Computed values

We ran PBEsol on the (101) surface plane of La-In compound La5In3 (I4/mcm) (11.0 Å thin film) and found that its surface formation energy is 0.88 J m⁻².
When the (001) surface of Au2Al (I41/amd) (11.4 Å film) is calculated with LDA, the electronic DOS in a window of about ±0.2 eV centered on the Fermi energy is 0.304 states/eV per atom.
We ran r2SCAN on the (110) surface plane of V-Al compound V8Al (I4/mmm) (18.9 Å thin film) and found that its work function is 4.78 eV.
When the (100) surface of NbRuNiAl (I-4m2) (8.0 Å film) is calculated with HSE06 (remark: doubtful: it includes the strain energy of another functional's geometry), the surface formation energy is 2.58 J m⁻².
When ordered PbSn2Cd0.5Hg0.5Te4 (Fmmm) is calculated with PBEsol, the formation energy is -0.27 eV/atom.
When a neutral tantalum-site vacancy (V_Ta) (next to 1 Nb and 7 W) in ordered Ta0.75Nb0.25W2 (P3m1) (calculated in a cell of 36 atoms) is calculated with PBEsol, the electronic DOS in a window of about ±0.4 eV centered on the Fermi energy is 0.537 states/eV per atom.
We ran r2SCAN on In5Ga2As7 (R3m) and found that its formation energy is -0.38 eV/atom.
We ran PBEsol on the (010) surface of TaRu (Cmmm) (10.1 Å film) and found that its electronic DOS in a window of about ±0.2 eV centered on the Fermi energy is 0.895 states/eV per atom.
When the (100) surface plane of indium gallium phosphide (InGa2P3) (C2/m) (17.9 Å thin film) is calculated with MS-B86bl (remark: doubtful: it includes the strain energy of another functional's geometry), the surface formation energy is 0.69 J m⁻².
We ran r2SCAN+SOC on vanadium incorporated on the gold sublattice in beta-Ti3Au (Pm-3n) (1-in-8 replacement) (remark: doubtful: it includes the strain energy of another functional's geometry) and found that its substitution energy E_sub is 2.38 eV.
We ran r2SCAN+rVV10 on a neutral S-on-Te antisite (site 1 of 6) in Cd5Zn2STe6 (P1) (28-atom cell) and found that its calculated largest spacing between adjacent energy levels near the Fermi level is 1.046 eV and its calculated occupied-unoccupied gap is 1.046 eV.
When a neutral V vacancy in VIr7 (Fm-3m) (32-atom cell) is calculated with optB86b-vdW, the electronic DOS in a window of about ±0.4 eV centered on the Fermi energy is 0.872 states/eV per atom.
We ran TASK on the (100) surface of SrBe2PAs (I4mm) (7.4 Å film) (remark: doubtful: the cells may differ in a second way, such as a distortion that only some of them made, so their differences needn't come from the stated change) and found that its calculated electronic band gap is 1.64 eV.
When lithium cadmium indium selenide (LiCdInSe3) (Cm) is calculated with r2SCAN, the calculated largest spacing between adjacent energy levels near the Fermi level is 1.545 eV and the calculated occupied-unoccupied gap is 1.545 eV.
When the Si4CGe3(100) surface (I-42m) (10.5 Å thin film) is calculated with HSE06, the valence band maximum below the vacuum level is 5.08 eV.
When Ti2SiAs3 (P-4m2) is calculated with HSE12s, the electronic DOS in a window of about ±0.4 eV centered on the Fermi energy is 0.271 states/eV per atom.
We ran PBEsol on niobium incorporated on the potassium sublattice (Nb_K) in cubic KTO (1-in-8 replacement) (remark: doubtful: the moment doesn't fit the electron count, so bands are partly filled on this k-mesh) and found that its net μ_spin per cell is 1.028 Bohr magnetons and its highest spin moment of any atom is 0.753 Bohr magnetons.
We ran r2SCAN on Y4NiPd2PtAs4 (Pm) and found that its calculated electronic band gap is 0.00 eV.
When the (010) surface of IrBiSe (P21/c) (9.5 Å film) is calculated with r2SCAN, the calculated electronic band gap is 0.00 eV.
We ran HSE03 on a freestanding sheet of zirconium tin platinum sulfide (ZrSnPtS6) (Cm) (1 ML) and found that its valence band maximum below the vacuum level is 6.91 eV.
When a neutral He interstitial in TiTaW14 (Cmmm) (32-atom cell, from the pure elements) is calculated with PBEsol (remark: doubtful: the cell isn't fully relaxed), the formation enthalpy is 4.78 eV.
When Co2Ni2Cu3 (R-3m) is calculated with SevenNet-0 (machine-learned potential) (remark: without LO-TO splitting), the top zone-centre optical mode is 261 cm⁻¹.
We ran HSE06 on lithium incorporated on the silver sublattice (Li_Ag) in La-Ag-Sn compound La5AgSn2 (I4/mmm) (1-in-4 replacement) and found that its electronic DOS in a window of about ±0.4 eV centered on the Fermi energy is 0.874 states/eV per atom.
We ran PBEsol on a (001) film of Ba2Sr2Zn (about 13 Å thick (on the ordered crystal's own axes), with Ca for the outermost Sr) and found that its calculated electronic band gap is 0.00 eV.